First-principles data

r²SCAN+rVV10 shifted to the HSE06 gap run on C26H48N2O4 in No. 2 finished: refractive index at 589 nm at 29° to the c axis = 1.54, refractive index for 589 nm light polarised at an angle of 51° to the b-axis = 1.63, refractive index at 589 nm in a direction 39° from the a axis = 1.67
r²SCAN shifted to the HSE06 gap run on Li2PbBeO4 in No. 82 finished: no(589 nm) = 2.09, RI at 589 nm (along c) = 2.13
r²SCAN shifted to the HSE06 gap run on Ba2PbCeO6 in No. 148 finished: no(589 nm) = 2.20, RI at 589 nm (along c) = 2.17
r²SCAN+rVV10 shifted to the HSE06 gap run on C12H16N2O6S2 in No. 14 finished: b-axis refractive index at 589 nm = 1.61, refractive index at 589 nm in a direction 42° from the a axis = 1.82, refractive index at 589 nm at 34° to the c axis = 1.88
r²SCAN shifted to the HSE06 gap run on Rb3AgF6 in No. 14 finished: refractive index at 589 nm at 61° to the c axis = 1.61, refractive index at 589 nm in a direction 26° from the a axis = 1.61, b-axis refractive index at 589 nm = 1.62
r²SCAN shifted to the HSE06 gap + SOC run on RbPb2YF8 in No. 47 finished: refractive index na at 589 nm = 1.68, b-axis refractive index at 589 nm = 1.69, RI at 589 nm (along c) = 1.70
r²SCAN+U shifted to the HSE06 gap run on La2FeGaO6 in P21/c finished: principal refractive index at 589 nm (axis nearly normal to the ab plane) = 2.19, refractive index for 589 nm light polarised at an angle of 10° to the b-axis = 2.19, refractive index at 589 nm in a direction 10° from the a axis = 2.22
r²SCAN shifted to the HSE06 gap run on ZnBeF4 in I-4 finished: no(589 nm) = 1.31, RI at 589 nm (along c) = 1.30
r²SCAN+rVV10 shifted to the HSE06 gap run on Rb2PmSmTe4 in P2/m finished: refractive index n for 589 nm light polarised normal to (001) = 2.61, b-axis refractive index at 589 nm = 2.94, refractive index na at 589 nm = 2.94
r²SCAN+rVV10 shifted to the HSE06 gap run on TlCdPuCl6 in No. 163 finished: no(589 nm) = 1.76, RI at 589 nm (along c) = 1.74
r²SCAN+rVV10 shifted to the HSE06 gap run on ZnGaAlTe3Se in P1 finished: refractive index for 589 nm light polarised at an angle of 50° to the b-axis = 3.00, refractive index at 589 nm at 43° to the c axis = 3.10, refractive index for 589 nm light polarised at an angle of 46° to the b-axis = 3.15
r²SCAN shifted to the HSE06 gap run on Ga2GeO4F2 in No. 62 finished: refractive index na at 589 nm = 1.73, b-axis refractive index at 589 nm = 1.74, RI at 589 nm (along c) = 1.72
r²SCAN shifted to the HSE06 gap run on La6MnSn2S14 in No. 143 finished: no(589 nm) = 2.65, RI at 589 nm (along c) = 2.64
r²SCAN shifted to the HSE06 gap run on ordered LiTa0.5Nb0.5OsSi in No. 115 finished: no(589 nm) = 5.82, RI at 589 nm (along c) = 5.84
r²SCAN shifted to the HSE06 gap run on ordered LiGe0.5Si0.5Se2 in No. 31 finished: refractive index na at 589 nm = 4.15, b-axis refractive index at 589 nm = 2.55, RI at 589 nm (along c) = 2.74
r²SCAN shifted to the HSE06 gap run on AgMoTeO6 in No. 163 finished: no(589 nm) = 3.37, RI at 589 nm (along c) = 2.36
r²SCAN shifted to the HSE06 gap run on Zn4Ta2O9 in No. 165 finished: no(589 nm) = 2.12, RI at 589 nm (along c) = 2.02
r²SCAN shifted to the HSE06 gap run on TlRe6Se8Cl3 in P-1 finished: refractive index for 589 nm light polarised at an angle of 14° to the b-axis = 3.38, refractive index at 589 nm in a direction 19° from the a axis = 3.49, principal refractive index at 589 nm (axis nearly normal to the ab plane) = 3.59
r²SCAN+rVV10 shifted to the HSE06 gap run on AgBrCl2 in No. 166 finished: no(589 nm) = 1.89, RI at 589 nm (along c) = 3.39
r²SCAN+rVV10 shifted to the HSE06 gap run on NaSbI4 in C2/m finished: refractive index at 589 nm at 15° to the c axis = 2.89, refractive index at 589 nm in a direction 45° from the a axis = 2.92, b-axis refractive index at 589 nm = 3.05
r²SCAN+rVV10 shifted to the HSE06 gap run on K3FeS3 in No. 14 finished: b-axis refractive index at 589 nm = 2.10, n (λ = 589 nm, E nearly ⊥ bc) = 2.10, refractive index at 589 nm at 5° to the c axis = 2.23
r²SCAN+rVV10 shifted to the HSE06 gap run on C6H6CuN2O4 in No. 15 finished: refractive index at 589 nm at 34° to the c axis = 1.64, refractive index at 589 nm in a direction 29° from the a axis = 1.82, b-axis refractive index at 589 nm = 1.82
r²SCAN shifted to the HSE06 gap run on Ca2ScGaS5 in No. 36 finished: refractive index na at 589 nm = 2.53, b-axis refractive index at 589 nm = 2.47, RI at 589 nm (along c) = 2.51
r²SCAN+rVV10 shifted to the HSE06 gap run on C26H40P2 in No. 2 finished: refractive index for 589 nm light polarised at an angle of 35° to the b-axis = 1.63, refractive index at 589 nm at 13° to the c axis = 1.80, refractive index for 589 nm light polarised at an angle of 56° to the b-axis = 1.83